compound; symmetry; theory; longitudinal elastic modulus (AMSET input) [GPa]
ZnTeO4; P2/c, #13; strained cells' stresses (r2SCAN); 237